DFT results

Task: estimate the LAK on r2SCAN geometries result for an O atom (neighbours In at 2.16 Å (which has 5 O), In at 2.30 Å (6 O), In at 2.30 Å (4 O), In at 2.40 Å (5 O), In at 2.48 Å (5 O); 2.68 Å from the defect) at an O vacancy holding one H (charge 0; as H on metal; the missing O was bonded to 2 In and 1 Ga; nearest metals Ga at 2.1 Å, In at 2.4 Å, In at 2.8 Å, In at 3.2 Å and In at 3.5 Å) in amorphous indium gallium zinc oxide with an atomic ratio of In:Ga:Zn = 10:1:1 (remark: not checked against measurements; a learned potential made the glass; it may ionize in a larger cell; this form is never the stable one in HSE06).
Answer: ¹⁷O isotropic hfcc -54.2 MHz, principal ¹⁷O HFCC (smallest in magnitude) -45.7 MHz, principal value of A(¹⁷O) with the second-largest magnitude -46.1 MHz and largest-magnitude principal value of the ¹⁷O hyperfine tensor -70.8 MHz

Task: estimate the LAK on r2SCAN geometries result for an O atom (neighbours Ga at 1.83 Å (which has 3 O), Ga at 1.92 Å (5 O), In at 2.17 Å (5 O); 2.92 Å from the defect) at an O vacancy holding one H (charge 0; as H on metal; the missing O was bonded to 1 Ga and 3 Zn; nearest metals Zn at 1.7 Å, Zn at 1.9 Å, Ga at 2.1 Å, Zn at 2.2 Å and In at 3.4 Å) in InGaZnO4 (amorphous) (remark: not checked against measurements; a learned potential made the glass; it may ionize in a larger cell; this form is never the stable one in HSE06).
Answer: ¹⁷O isotropic hfcc -40.5 MHz, principal ¹⁷O HFCC (smallest in magnitude) -34.4 MHz, principal value of A(¹⁷O) with the second-largest magnitude -34.5 MHz and largest-magnitude principal value of the ¹⁷O hyperfine tensor -52.6 MHz

Q: What does LAK on r2SCAN geometries give for an O atom (neighbours Ga at 1.83 Å (which has 4 O), Ga at 1.83 Å (3 O), Zn at 1.99 Å (4 O); 3.3 Å from the defect) at an O vacancy (charge +1; the missing O was bonded to 2 Ga and 1 Zn; nearest metals Ga at 1.8 Å, Zn at 1.9 Å, Ga at 2.2 Å, Ga at 2.7 Å and Zn at 3.3 Å) in amorphous Ga-Zn oxide (Ga:Zn = 2:1) (remark: not checked against measurements; a learned potential made the glass; this form is never the stable one in HSE06)?
A: The ¹⁷O isotropic hfcc is -52.7 MHz, the principal ¹⁷O HFCC (smallest in magnitude) is -41.6 MHz, the principal value of A(¹⁷O) with the second-largest magnitude is -42.0 MHz and the largest-magnitude principal value of the ¹⁷O hyperfine tensor is -74.7 MHz.

Q: What does LAK on r2SCAN geometries give for an O atom (neighbours Ga at 1.87 Å (which has 3 O), Ga at 1.88 Å (4 O), In at 2.08 Å (4 O); 3.0 Å from the defect) at an O vacancy holding one H (charge 0; as H on metal; the missing O was bonded to 2 Ga and 1 Zn; nearest metals Ga at 1.5 Å, Zn at 2.0 Å, In at 3.0 Å, Zn at 3.2 Å and Zn at 3.3 Å) in amorphous indium gallium zinc oxide with an atomic ratio of In:Ga:Zn = 1:1:2 (remark: not checked against measurements; a learned potential made the glass; this form is never the stable one in HSE06)?
A: The ¹⁷O isotropic hfcc is -85.0 MHz, the principal ¹⁷O HFCC (smallest in magnitude) is -76.0 MHz, the principal value of A(¹⁷O) with the second-largest magnitude is -77.0 MHz and the largest-magnitude principal value of the ¹⁷O hyperfine tensor is -103 MHz.

Task: estimate the HSE06 on r2SCAN geometries result for an O atom (neighbours Ga at 1.84 Å (which has 4 O), Ga at 1.85 Å (3 O), Ga at 1.89 Å (5 O); 3.17 Å from the defect) at an O vacancy holding one H (charge 0; as H on metal; the missing O was bonded to 2 Ga and 1 Zn; nearest metals Ga at 1.7 Å, Ga at 1.9 Å, Zn at 2.3 Å, Zn at 3.0 Å and Zn at 3.3 Å) in amorphous Ga-Zn oxide (Ga:Zn = 1:1) (remark: not checked against measurements; a learned potential made the glass; it may ionize in a larger cell; this form is never the stable one in HSE06).
Answer: ¹⁷O isotropic hfcc -102 MHz, principal ¹⁷O HFCC (smallest in magnitude) -93.0 MHz, principal value of A(¹⁷O) with the second-largest magnitude -94.0 MHz and largest-magnitude principal value of the ¹⁷O hyperfine tensor -119 MHz

Q: What does LAK on r2SCAN geometries give for an O atom (neighbours Ga at 1.84 Å (which has 4 O), Ga at 1.85 Å (3 O), Zn at 1.97 Å (4 O); 3.22 Å from the defect) at an O vacancy holding one H (charge 0; as H on metal; the missing O was bonded to 2 Ga and 1 Zn; nearest metals Ga at 1.8 Å, Ga at 1.9 Å, Zn at 2.1 Å, Zn at 3.5 Å and In at 3.7 Å) in amorphous In-Ga-Zn oxide (In:Ga:Zn = 1:4:1) (remark: not checked against measurements; a learned potential made the glass; it may ionize in a larger cell; this form is never the stable one in HSE06)?
A: The ¹⁷O isotropic hfcc is -67.9 MHz, the principal ¹⁷O HFCC (smallest in magnitude) is -55.7 MHz, the principal value of A(¹⁷O) with the second-largest magnitude is -55.9 MHz and the largest-magnitude principal value of the ¹⁷O hyperfine tensor is -91.9 MHz.

Task: estimate the r²SCAN result for an O atom (neighbours Ga at 1.82 Å (which has 4 O), Ga at 1.85 Å (3 O), Ga at 2.18 Å (5 O); 2.17 Å from the defect) at an O vacancy with one H 3.4 Å away (charge 0; as H on metal; the missing O was bonded to 3 Ga; the metals nearest to the vacant site are Ga at 2.2 Å, Ga at 2.4 Å, Ga at 2.6 Å, Ga at 3.1 Å and Ga at 3.3 Å) in amorphous Ga2O3 (remark: not checked against measurements; a learned potential made the glass; this form is never the stable one in HSE06).
Answer: ¹⁷O isotropic hfcc -48.4 MHz, principal ¹⁷O HFCC (smallest in magnitude) -37.3 MHz, principal value of A(¹⁷O) with the second-largest magnitude -38.3 MHz and largest-magnitude principal value of the ¹⁷O hyperfine tensor -69.5 MHz

Q: What does LAK on r2SCAN geometries give for an O atom (neighbours Zn at 1.89 Å (which has 3 O), Zn at 1.97 Å (4 O), Zn at 2.01 Å (4 O), In at 2.23 Å (4 O); 3.37 Å from the defect) at an O vacancy holding one H (charge 0; as H on metal; the missing O was bonded to 3 In; nearest metals In at 2.1 Å, In at 2.2 Å, In at 2.8 Å, In at 3.5 Å and Zn at 3.6 Å) in non-crystalline In-Zn oxide of metal composition In:Zn = 1:5 (remark: not checked against measurements; a learned potential made the glass; it may ionize in a larger cell; this form is never the stable one in HSE06)?
A: The ¹⁷O isotropic hfcc is -77.0 MHz, the principal ¹⁷O HFCC (smallest in magnitude) is -66.0 MHz, the principal value of A(¹⁷O) with the second-largest magnitude is -66.0 MHz and the largest-magnitude principal value of the ¹⁷O hyperfine tensor is -98.0 MHz.

Q: What does r²SCAN give for an O atom (neighbours Ga at 1.86 Å (which has 3 O), Ga at 1.88 Å (5 O), Ga at 1.96 Å (5 O); 3.44 Å from the defect) at an O vacancy holding one H (charge 0; as H on metal; the missing O was bonded to 3 Ga and 1 Zn; nearest metals Ga at 1.6 Å, Ga at 1.9 Å, Ga at 2.0 Å, Zn at 2.6 Å and Ga at 3.5 Å) in non-crystalline Ga-Zn oxide of metal composition Ga:Zn = 5:1 (remark: not checked against measurements; a learned potential made the glass; this form is never the stable one in HSE06)?
A: The ¹⁷O isotropic hfcc is -69.2 MHz, the principal ¹⁷O HFCC (smallest in magnitude) is -59.7 MHz, the principal value of A(¹⁷O) with the second-largest magnitude is -60.0 MHz and the largest-magnitude principal value of the ¹⁷O hyperfine tensor is -88.1 MHz.

Q: What does LAK on r2SCAN geometries give for an O atom (neighbours Ga at 1.79 Å (which has 4 O), Zn at 1.93 Å (5 O), In at 2.02 Å (4 O); 2.49 Å from the defect) at an O vacancy with one H 2.4 Å away (charge 0; as H on metal; the missing O was bonded to 2 In, 1 Ga and 1 Zn; the metals nearest to the vacant site are In at 2.0 Å, In at 2.1 Å, Ga at 2.2 Å, Zn at 2.5 Å and Zn at 3.6 Å) in amorphous indium gallium zinc oxide with an atomic ratio of In:Ga:Zn = 1:3:2 (remark: not checked against measurements; a learned potential made the glass; this form is never the stable one in HSE06)?
A: The ¹⁷O isotropic hfcc is -32.3 MHz, the principal ¹⁷O HFCC (smallest in magnitude) is -22.2 MHz, the principal value of A(¹⁷O) with the second-largest magnitude is -22.4 MHz and the largest-magnitude principal value of the ¹⁷O hyperfine tensor is -52.2 MHz.

Task: estimate the LAK on r2SCAN geometries result for an O atom (neighbours Ga at 1.96 Å (which has 5 O), Ga at 1.99 Å (4 O), In at 2.31 Å (6 O), In at 2.41 Å (7 O); 2.33 Å from the defect) at an O vacancy with one H 3.1 Å away (charge 0; as H on metal; the missing O was bonded to 1 In and 2 Ga; the metals nearest to the vacant site are Ga at 1.9 Å, Ga at 2.2 Å, In at 2.2 Å, Ga at 2.6 Å and Ga at 3.5 Å) in amorphous In-Ga oxide (In:Ga = 1:1) (remark: not checked against measurements; a learned potential made the glass; it may ionize in a larger cell; this form is never the stable one in HSE06).
Answer: ¹⁷O isotropic hfcc -41.4 MHz, principal ¹⁷O HFCC (smallest in magnitude) -31.7 MHz, principal value of A(¹⁷O) with the second-largest magnitude -31.9 MHz and largest-magnitude principal value of the ¹⁷O hyperfine tensor -60.6 MHz

Q: What does HSE06 on r2SCAN geometries give for an O atom (neighbours Ga at 1.83 Å (which has 3 O), In at 2.16 Å (5 O), In at 2.20 Å (6 O); 4.43 Å from the defect) at an O vacancy holding one H (charge 0; as H on metal; the missing O was bonded to 3 In; nearest metals In at 1.9 Å, In at 2.3 Å, In at 2.8 Å, In at 3.1 Å and Ga at 3.1 Å) in amorphous indium gallium zinc oxide with an atomic ratio of In:Ga:Zn = 4:1:1 (remark: not checked against measurements; a learned potential made the glass; the structure isn't a minimum in HSE06; this form is never the stable one in HSE06)?
A: The ¹⁷O isotropic hfcc is -44.6 MHz, the principal ¹⁷O HFCC (smallest in magnitude) is -29.4 MHz, the principal value of A(¹⁷O) with the second-largest magnitude is -30.3 MHz and the largest-magnitude principal value of the ¹⁷O hyperfine tensor is -74.0 MHz.